Computed values

* columbite-type tin(IV) oxide, under +3.6% shear between [010] and [100]: DFT-r2SCAN total (electronic + ionic) dielectric constant 12 [expt.: unstrained SnO2 (cassiterite, P42/mnm): static permittivity 14 (natural mineral, dielectric-liquid separation method)]